Simulation summary

- the aqueous cleavage of the Si-O bond of SiH2(OSiH3)-OSiH3 (a cluster model of hydrogen silsesquioxane) by F⁻, 3 further explicit waters, etchant at 1 mol/L, associative path: LC-ωPBE-D3(BJ)/SMD//B3LYP-D4 (remark: this method missed its lab check; the change with temperature is unreliable; rough, as its top isn't a saddle) log10 of the Eyring rate per bond in s⁻¹ (80 °C, 1 mol/L of etchant) 0.2
- the aqueous oxidation of the Si-Si bond of SiH2F-SiH3 (a cluster model of silicon) by H2O2 with NH3, 3 further explicit waters, etchant at 1 mol/L, its parts already together, multistep oxidation: r2SCAN-D4/SMD//B3LYP-D4 (remark: this method missed its lab check; the change with temperature is unreliable) log10 of the Eyring rate per bond in s⁻¹ (80 °C, 1 mol/L of preassociated etchant) 8.8
- aqueous In(OH)2(H2O)-PH2 + HF reaction (In–P cleavage, InP cluster model), 2 added explicit waters, c(etchant) = 1 mol/L, via initial addition of the new group to the metal: r2SCAN-D4/SMD//B3LYP-D4 (remark: this method missed its lab check; the change with temperature is unreliable; the metal has fewer neighbors than in many solids, so may react far more easily than its film; the metal may hold too few waters; ωB97M-V's barriers on metals are below measured ones) log10 of the Eyring rate per bond in s⁻¹ (80 °C, 1 mol/L of etchant) 0.3
- breaking of the Si-Ge bond in a cluster model of SiGe, SiH(GeH3)2-GeH3, by HF with H3O⁺ participation in the aqueous phase, 1 M pre-complexed etchant, +3 explicit H2O, direct reaction, no adduct formed: LC-ωPBE-D3(BJ)/SMD//B3LYP-D4 (remark: this method missed its lab check; the change with temperature is unreliable; a lower path may exist; ωB97M-V's barriers for Ge and SiGe are far above those from measured etch rates) log10 of the Eyring rate per bond in s⁻¹ (80 °C, 1 mol/L of preassociated etchant) -11.1
- aqueous reaction of HCl with the Al-silicate model cluster [Al(OH)3-OSi(OH)3]⁻ to break the Al-O bond, 3 additional explicit water molecules, 1 M preassociated etchant, incoming ligand binds to the metal first: LC-ωPBE-D3(BJ)/SMD//B3LYP-D4 (remark: this method missed its lab check; the metal has fewer neighbors than in many solids, so may react far more easily than its film; the metal may hold too few waters; ωB97M-V's barriers on metals are below measured ones; forms with a further bridge, which can be much lower, were left out) log10 of the Eyring rate per bond in s⁻¹ (25 °C, 1 mol/L of preassociated etchant) 4.4
- aqueous-phase rupture of the Si-H bond of the Si model Si(SiH3)(OH)2-H by F⁻ accompanied by NH4⁺, 3 additional explicit water molecules, 1 M preassociated etchant, associative pathway: ωB97M-V/C-PCM//B3LYP-D4 (remark: this method missed its lab check; the change with temperature is unreliable) log10 of the Eyring rate per bond in s⁻¹ (80 °C, 1 mol/L of preassociated etchant) 2.4
- aqueous oxidation of the Si-Si bond of SiH2(NH2)-SiH3 (a cluster model of silicon-rich nitride) by peracetic acid, reactants plus 3 explicit H2O, etchant conc. 1 M, multistep oxidative route: LC-ωPBE-D3(BJ)/SMD//B3LYP-D4 (remark: this method missed its lab check; the change with temperature is unreliable; probably overstates the barrier, as another protonated group would leave first) log10 of the Eyring rate per bond in s⁻¹ (80 °C, 1 mol/L of etchant) 3.4
- the aqueous cleavage of the Si-Si bond of SiH(OH)2-SiH3 (a cluster model of silicon) by HF with H3O⁺, 3 further explicit waters, etchant at 1 mol/L, its parts already together, associative path: r2SCAN-D4/SMD//B3LYP-D4 (remark: this method missed its lab check; the change with temperature is unreliable) log10 of the Eyring rate per bond in s⁻¹ (80 °C, 1 mol/L of preassociated etchant) -3.4
- the aqueous cleavage of the Si-C bond of Si(OH)F2-CH2SiH3 (a cluster model of SiC or SiCO) by water (helped by ethylenediamine), 3 further explicit waters, etchant at 1 mol/L, associative path: r2SCAN-D4/SMD//B3LYP-D4 (remark: this method missed its lab check; the change with temperature is unreliable) log10 of the Eyring rate per bond in s⁻¹ (80 °C, 1 mol/L of etchant) -5.1
- the aqueous cleavage of the Si-Si bond of Si(OH)F-Si on an edge of a ten-atom cage cut from silicon and capped with H, as on a (100) face (a cluster model of silicon) by F⁻ with NH4⁺, 3 further explicit waters, etchant at 1 mol/L, its parts already together, associative path: PBE0-D3(BJ)/SMD//B3LYP-D4 (remark: this method missed its lab check; the change with temperature is unreliable) log10 of the Eyring rate per bond in s⁻¹ (80 °C, 1 mol/L of preassociated etchant) 6.5
- aqueous Ge–Si oxidation reaction between H2SO5 and the GeH2(OH)–SiH3 molecular cluster model of SiGe, nonconcerted oxidation, 3 additional explicit H₂O, 1 M preformed etchant complex: PBE0-D3(BJ)/SMD//B3LYP-D4 (remark: this method missed its lab check; the change with temperature is unreliable; ωB97M-V's barriers for Ge and SiGe are far above those from measured etch rates) log10 of the Eyring rate per bond in s⁻¹ (80 °C, 1 mol/L of preassociated etchant) -0.1, log10 of the Eyring rate per bond in s⁻¹ (130 °C, 1 mol/L of preassociated etchant) 0.3
- Ge–Ge bond scission by aqueous OH⁻ in Ge(SiH3)2(OH)-GeH3 (SiGe cluster model), associative pathway, 3 additional explicit waters, etchant concentration 1 mol/L: r2SCAN-D4/SMD//B3LYP-D4 (remark: this method missed its lab check; the change with temperature is unreliable; ωB97M-V's barriers for Ge and SiGe are far above those from measured etch rates) log10 of the Eyring rate per bond in s⁻¹ (80 °C, 1 mol/L of etchant) 1.1